crystal	case	functional	remark	result
clean wurtzite ZnO(10-10)	ordered monolayer of the phosphonic acid C12H27O3P (R-PO(OH)2 → RPO3H* + H*, R = dodecyl, H* on a surface anion)	rev-vdW-DF2	not checked against measurements; a small difference, which magnifies errors; at one density or more, a proton has passed between the heads, so the equation gives their average form	reaction energy per added molecule (on going from 2.98 to 3.98 per nm², negative if favourable) -2.9 eV
bare Al(111)	ordered monolayer of the phosphonic acid C2H7O3P (R-PO(OH)2 → RPO3H* + ½ H2, R = ethyl)	optB88-vdW on rev-vdW-DF2 geometries	not checked against measurements; a thicker slab binds a little more weakly; a small difference, which magnifies errors	reaction energy per added molecule (on going from 3.63 to 4.15 per nm², negative if favourable) -2.7 eV; reaction energy per added molecule (on going from 4.15 to 4.84 per nm², negative if favourable) -2.1 eV
adsorbate-free β-phase Ga2O3(010)	ordered monolayer of the phosphonic acid C12H27O3P (R-PO(OH)2 → RPO3H* + H*, R = dodecyl, H* on a surface anion)	rev-vdW-DF2	not checked against measurements; the uncoated surface has a lower, rebuilt form; a small difference, which magnifies errors; at one density or more, protons moved, so the layer isn't quite the equation's product; at one density or more, includes a rearrangement of the surface	reaction energy per added molecule (on going from 1.46 to 2.91 per nm², negative if favourable) -4.3 eV; reaction energy per added molecule (on going from 2.91 to 4.37 per nm², negative if favourable) -3.1 eV
HfO2(-111) (monoclinic, clean surface)	ordered monolayer of the phosphonic acid C6H2F5O3P (R-PO(OH)2 → RPO3H* + H*, R = pentafluorophenyl, H* on a surface anion)	rev-vdW-DF2	not checked against measurements; a small difference, which magnifies errors; at one density or more, protons moved, so the layer isn't quite the equation's product	reaction energy per added molecule (on going from 2.29 to 3.44 per nm², negative if favourable) -2.6 eV
adsorbate-free Cu(110) surface	ordered monolayer of the amine C18H39N (R-NH2 → RNH2*, R = octadecyl)	optB88-vdW on rev-vdW-DF2 geometries	not checked against measurements; a thicker slab binds a little more weakly; a small difference, which magnifies errors	reaction energy per added molecule (on going from 3.72 to 4.46 per nm², negative if favourable) -3.1 eV; reaction energy per added molecule (on going from 4.46 to 5.58 per nm², negative if favourable) -2.4 eV
adsorbate-free Ru(0001) surface	ordered monolayer of the thiol C18H38S (R-SH → RS* + ½ H2, R = octadecyl)	rev-vdW-DF2	not checked against measurements; a small difference, which magnifies errors	reaction energy per added molecule (on going from 3.97 to 4.54 per nm², negative if favourable) -3.7 eV; reaction energy per added molecule (on going from 4.54 to 5.29 per nm², negative if favourable) -2.9 eV
bare rutile GeO2(110)	ordered monolayer of the phosphonic acid C12H27O3P (R-PO(OH)2 → RPO3H* + H*, R = dodecyl, H* on a surface anion)	BEEF-vdW on rev-vdW-DF2 geometries	not checked against measurements; sensitive to the slab's thickness; a small difference, which magnifies errors; at one density or more, not every molecule is bonded to the surface; at one density or more, a proton has passed between the heads, so the equation gives their average form	reaction energy per added molecule (on going from 3.74 to 4.20 per nm², negative if favourable) -2.3 eV
adsorbate-free rutile-type SnO2(110)	ordered monolayer of the thiol C6H6S (R-SH → RS* + H*, R = phenyl, H* on a surface anion)	BEEF-vdW on rev-vdW-DF2 geometries	not checked against measurements; sensitive to the slab's thickness; a small difference, which magnifies errors	reaction energy per added molecule (on going from 2.33 to 3.11 per nm², negative if favourable) -0.7 eV; reaction energy per added molecule (on going from 3.11 to 4.66 per nm², negative if favourable) 0.3 eV
bare W(110)	ordered monolayer of the alkyne C20H38 (R-C≡CH → RCC* + ½ H2, R = octadecyl)	BEEF-vdW on rev-vdW-DF2 geometries	not checked against measurements; a small difference, which magnifies errors	reaction energy per added molecule (on going from 3.54 to 4.04 per nm², negative if favourable) -4.2 eV; reaction energy per added molecule (on going from 4.04 to 4.72 per nm², negative if favourable) -3.7 eV
bare GaN(10-10)	ordered monolayer of the sulfonic acid C18H38O3S (R-SO3H → RSO3* + H*, R = octadecyl, H* on a surface anion)	r²SCAN+rVV10 on rev-vdW-DF2 geometries	not checked against measurements; a small difference, which magnifies errors	reaction energy per added molecule (on going from 2.43 to 3.04 per nm², negative if favourable) -5.4 eV; reaction energy per added molecule (on going from 3.04 to 4.06 per nm², negative if favourable) -4.7 eV
adsorbate-free β-phase Mo2N(001)	ordered monolayer of the thiol C4H10S (R-SH → RS* + ½ H2, R = butyl)	rev-vdW-DF2	not checked against measurements; r2SCAN+rVV10's magnetism here may be an artefact; the uncoated surface has a lower, rebuilt form; a small difference, which magnifies errors	reaction energy per added molecule (on going from 3.69 to 5.54 per nm², negative if favourable) -1.9 eV
ZrO2(001) (monoclinic, clean surface)	ordered monolayer of C6H6O (R-OH → RO* + H*, R = phenyl, H* on a surface anion)	rev-vdW-DF2	not checked against measurements; the surface may rebuild to a lower form; a small difference, which magnifies errors	reaction energy per added molecule (on going from 2.48 to 3.73 per nm², negative if favourable) -1.9 eV